DFT results

r2SCAN on HSE06 geometries predicts that the S-Ti pair (S<sub>O</sub>–Ti<sub>Hf</sub>) in monoclinic HfO<sub>2</sub> (P2<sub>1</sub>/c) (charge -1, spin 1/2, on the O site with 3 Hf at a mean 2.08 Å, about C1 symmetry, nucleus: Hf with 7 O at 2.04 to 2.25 Å, 3.24 Å from the atom with the most spin) (remark: hardly checked against measurements for such a metal; the isotropic part lacks core polarization) has an isotropic hyperfine coupling constant of ¹⁷⁷Hf of 7.86 MHz and an axial part (A∥ − A<sub>iso</sub>)/2 of the ¹⁷⁷Hf hyperfine tensor of -0.29 MHz.